crystal; case; functional; remark; result
otherwise clean (10-10)-oriented Al0.25Ga0.75N surface; reaction H* + H* → H2(g) (recombinative desorption) at two bonded surface atoms (Ga-H and N-H), 1.29 nm² supercell; r2SCAN+rVV10; one random arrangement of the alloy; "zero-point correction to the activation barrier -0.15 eV; zero-point correction to the reaction energy (to the separated products) -0.24 eV"
clean Si(001)-(2×1) surface, εxx = εyy = −3.0%; "reaction SiHCl3(g) → SiHCl2* + Cl* (dissociative adsorption; the two halves go to the two atoms of one dimer) at whichever two nearby dimer atoms give the lowest path (bare Si and bare Si), 2.22 nm² supercell"; r2SCAN+rVV10; -; "zero-point correction to the activation barrier (from the adsorbed state) -0.01 eV; zero-point correction to the transition-state energy (relative to the separated reactants) 0.00 eV; zero-point correction to the adsorption energy before reaction 0.01 eV; zero-point correction to the reaction energy (from the separated reactants to the product) 0.03 eV"
F-terminated α-quartz SiO2(0001) (9.7 F/nm²); etch step (*O)2SiF2 + CF2(g) → (*O)SiF2-CF2-*O (CF2 inserting into the Si-O back bond), cell area 1.44 nm²; r2SCAN+rVV10; -; "zero-point correction to the activation barrier (from the adsorbed state) 0.04 eV; zero-point correction to the transition-state energy (relative to the separated reactants) 0.07 eV; zero-point correction to the adsorption energy before reaction 0.03 eV; zero-point correction to the reaction energy (from the separated reactants to the product) 0.12 eV"
(100) surface of Si0.5Ge0.5 in the 2×1 reconstruction with one Cl at each end of every dimer; "etch step (*Si)GeCl3 → *SiCl + GeCl2(g) (GeCl2 leaving; once the site has reacted with 2 HCl), site: Ge, initial bonds (Å): Cl 2.15, Cl 2.16, Cl 2.16, Si 2.45, bonds broken: 2.16 and 2.45 Å, cell area: 1.22 nm²"; r2SCAN+rVV10; "includes the strain of a crowded layer; one random arrangement of the alloy"; zero-point correction to the activation barrier -0.03 eV
fluorinated (-111)-oriented slab of monoclinic HfO2 with 18.3 × 10¹⁴ fluorine atoms per cm²; ligand transfer F* + BCl3 → Cl* + BFCl2, which hands Cl to a top Hf atom (originally bonded to 5 F and 3 O), 1.31 nm² supercell; r2SCAN+rVV10; "the starting site has a lower form; the surface is metastable, as it has a lower form"; "zero-point correction to the activation barrier (from the adsorbed state) 0.00 eV; zero-point correction to the transition-state energy (relative to the separated reactants) 0.01 eV; zero-point correction to the adsorption energy before reaction 0.02 eV"
H-terminated Si(001)-(2×1) apart from the reaction site, with one C atom in the nearest equivalent top-layer site not bonded to the reaction site; reaction SiH2Cl2(g) → SiH2Cl* + Cl* (dissociative adsorption) at the two atoms of one dimer (bare Si and bare Si), 2.36 nm² supercell; r2SCAN+rVV10; -; "zero-point correction to the activation barrier (from the adsorbed state) -0.01 eV; zero-point correction to the transition-state energy (relative to the separated reactants) 0.00 eV; zero-point correction to the adsorption energy before reaction 0.01 eV; zero-point correction to the reaction energy (from the separated reactants to the product) 0.02 eV"
β-Si3N4(0001) with 6.0 F and 6.0 NH per nm²; etch step (*N)2(*NH)SiF + HF(g) + NH3(g) → (*N)2SiF2···*NH2 + NH3(g) (HF adding across the Si-N back bond (to *NH), with NH3 as the proton's relay), 1.50 nm² cell; r2SCAN+rVV10; -; "zero-point correction to the activation barrier (from the adsorbed state) -0.01 eV; zero-point correction to the transition-state energy (relative to the separated reactants) 0.15 eV; zero-point correction to the co-adsorption energy of both molecules before reaction 0.16 eV; zero-point correction to the reaction energy (from the separated reactants to the separated products) 0.16 eV"
bare amorphous InGaZnO4; etch step CF3I(g) → CF3 (on 1 O) + I (on 2 Zn) (CF3I breaking its C-I bond), 1.16 nm² cell; r2SCAN+rVV10; one patch of a glass that a learned potential made; "zero-point correction to the activation barrier (from the adsorbed state) -0.01 eV; zero-point correction to the transition-state energy (relative to the separated reactants) 0.00 eV; zero-point correction to the adsorption energy before reaction 0.01 eV; zero-point correction to the reaction energy (from the separated reactants to the product) 0.06 eV"
otherwise clean GaN(10-10); "reaction NH2* → NH* + H* (decomposition of an adsorbed fragment; the group's H moves to a surface N atom that is three or more bonds from its site, and its N atom bonds to a surface Ga atom that is two bonds from its site) at two bonded surface atoms (Ga-NH2 and N-H), 1.32 nm² cell"; r2SCAN+rVV10; -; "zero-point correction to the activation barrier (from an intermediate) -0.14 eV; zero-point correction to the reaction energy 0.01 eV"
Mo(110) bearing 0.9 terrace F per nm²; etch step *MoF + *F → MoF2(g) (the Mo is an adatom, and takes F from the terrace), 1.12 nm² supercell; r2SCAN+rVV10; -; zero-point correction to the activation barrier -0.02 eV
Ge(100)-(2×1), with one Cl on each dimer atom; etch step (*Ge)2(*GeCl)GeCl + HCl(g) → (*Ge)(*GeCl)GeCl2 + *GeH (HCl breaking the Ge-Ge back bond), 1.28 nm² cell; r2SCAN+rVV10; -; "zero-point correction to the activation barrier (from the adsorbed state) -0.06 eV; zero-point correction to the transition-state energy (relative to the separated reactants) -0.04 eV; zero-point correction to the adsorption energy before reaction 0.02 eV; zero-point correction to the reaction energy (from the separated reactants to the product) 0.05 eV"
clean AlN(000-1)-(2×2) with Al adatoms; "reaction Ga(C2H5)3(g) → Ga(C2H5)2* + C2H5* (dissociative adsorption; Ga(C2H5)2 goes to the N rest atom and C2H5 to the Al adatom) at an adatom and the nearest rest atom (bare Al and bare N), 1.00 nm² supercell"; r2SCAN+rVV10; -; "zero-point correction to the activation barrier (from the adsorbed state) -0.02 eV; zero-point correction to the transition-state energy (relative to the separated reactants) -0.05 eV; zero-point correction to the adsorption energy before reaction -0.03 eV; zero-point correction to the reaction energy (from the separated reactants to the product) -0.02 eV"
Au(111) bearing 0.9 terrace Cl per nm²; etch step *AuCl + *Cl → AuCl2(g) (the Au is an adatom, and takes Cl from the terrace), 1.16 nm² supercell; r2SCAN+rVV10; the saddle may be that of another motion; zero-point correction to the activation barrier -0.01 eV
hydroxylated rutile SnO2(110) with 4.7 terminal OH and 4.7 bridging OH per nm²; reaction O-H* + GaEt3 → O-GaEt2* + C2H6 (first ligand exchange), 1.29 nm² supercell; r2SCAN+rVV10; "other bonds change too; sensitive to the slab's thickness"; "zero-point correction to the activation barrier (from the adsorbed state) -0.11 eV; zero-point correction to the transition-state energy (relative to the separated reactants) -0.10 eV; zero-point correction to the reaction energy (from the separated reactants to the separated products) 0.04 eV"